Calculated properties

crystal; space group; case; functional; result
BaSn2S3; No. 11; Na_{i} center; the study of a defect (r2SCAN+rVV10, against HSE06's band edges, with one trapped carrier's self-interaction removed); "defect formation energy at mid-gap under the most favorable growth conditions 1.14 eV; midgap interstitial formation energy E_form relative to the elemental phase -0.37 eV"
wurtzite CdTe; No. 186; Pb_{Te} center; the study of a defect (r2SCAN+rVV10, against HSE06's band edges); defect formation energy at mid-gap under the most favorable growth conditions 2.07 eV
β-SiC; -; N_{i} center; the study of a defect (r2SCAN, against HSE06's band edges); "defect formation energy at mid-gap under the most favorable growth conditions 5.86 eV; midgap interstitial formation energy E_form relative to the elemental phase 4.06 eV"
MgCd4Se5; No. 82; Mn_{i} center; the study of a defect (r2SCAN+rVV10, against HSE06's band edges); "defect formation energy at mid-gap under the most favorable growth conditions 0.23 eV; midgap interstitial formation energy E_form relative to the elemental phase -0.17 eV"